First-principles data

monolayer CaI$_{2}$ stacked on monolayer PtTe$_{2}$ by HSE06 with r2SCAN's spin-orbit shift => calculated bandgap of PtTe$_{2}$ 0.646 eV, calculated bandgap of CaI$_{2}$ 4.65 eV
Pd(001) on ZrO2(−111) (baddeleyite structure) by r2SCAN+rVV10 => interfacial separation 1.57 Å
hexagonal Nb$_{2}$AlC (0001)/monoclinic Ga$_{2}$S$_{3}$ (010) stack by r2SCAN+rVV10 with HSE06 band edges (remark: this method failed a lab check: a barrier's change between two metals on one substrate) => Schottky barrier to the conduction band 1.76 eV, Schottky barrier to the valence band 1.21 eV
tetragonal NbP (001) on top of tetragonal Ca$_{4}$As$_{2}$O (001) by r2SCAN+rVV10 => minimum interfacial distance 3.03 Å, interface dipole 2.61 eV
tetragonal CaHCl (001) grown on PbFCl-type CaHBr (001) by r2SCAN+rVV10 with HSE06 band edges => valence band discontinuity ΔE$_{v}$ (positive if higher in CaHCl) 0.573 eV, conduction band discontinuity ΔE$_{c}$ (positive if higher in CaHCl) 0.341 eV
I4/mmm Ba4As2O(001) on P-3m1 BaMg2P2(0001) by r2SCAN+rVV10 => ideal work of separation 0.947 J/m^2, minimum interfacial distance 2.64 Å, interface dipole -0.632 eV
Ge/AlSb$_{0.375}$P$_{0.625}$ heterostructure on a (110) Ge substrate by HSE06 + SOC => valence band discontinuity ΔE$_{v}$ (positive if higher in Ge) 0.770 eV, calculated bandgap of Ge 0.716 eV, calculated bandgap of AlSb0.375P0.625 1.25 eV
MgAl2Se4 on MoSSe by r2SCAN+rVV10 => interface binding energy 14.2 meV/Å^2, interlayer spacing 3.57 Å, interface dipole -0.0934 eV
tetragonal Sn (100)/zinc-blende ZnTe (110) stack by r2SCAN+rVV10 with HSE06 band edges (remark: this method failed a lab check: a barrier's change between two metals on one substrate) => Schottky barrier to the conduction band 1.33 eV, Schottky barrier to the valence band 0.701 eV
CdTe (001) covered by V by r2SCAN with HSE06 band edges (remark: this method failed a lab check: a barrier's change between two contacts on one III–V crystal; this method failed a lab check: a barrier's change between two nitrides or other such compounds on Si or Ge) => Schottky barrier to the conduction band 0.311 eV, Schottky barrier to the valence band 0.932 eV [observed: V on CdTe: Schottky barrier for holes 1.07 eV]
F-43m BN(110) on Pbcn Rh2O3(001) by r2SCAN+rVV10 with HSE06 band edges => valence band discontinuity ΔE$_{v}$ (positive if higher in BN) -0.569 eV, conduction band discontinuity ΔE$_{c}$ (positive if higher in BN) 2.66 eV
P-3m1 BaMg2Sb2(0001) on P3221 SiO2(10-11), fit 3 by r2SCAN+rVV10 => minimum interfacial distance 1.83 Å
tetragonal RbN$_{3}$ (101) grown on tetragonal SnO$_{2}$ (100) by r2SCAN+rVV10 with HSE06 band edges => valence band discontinuity ΔE$_{v}$ (positive if higher in RbN$_{3}$) 1.68 eV, conduction band discontinuity ΔE$_{c}$ (positive if higher in RbN$_{3}$) 4.38 eV
face-centered cubic Ag (111)/monoclinic NiPS$_{3}$ (001) stack by r2SCAN+rVV10 with HSE06 band edges (remark: this method failed a lab check: a barrier's change between two metals on one substrate) => Schottky barrier to the conduction band 0.961 eV, Schottky barrier to the valence band 2.03 eV
cubic Sc$_{2}$O$_{3}$ (110) on top of cubic Si (110) by r2SCAN+rVV10 => ideal work of separation 1.26 J/m^2, minimum interfacial distance 1.70 Å, interface dipole -2.59 eV
defect chalcopyrite ZnGa2Te4 (I-4), (110) surface by r2SCAN+rVV10 (remark: may be polar) => E$_{surf}$ 0.56 J/m^2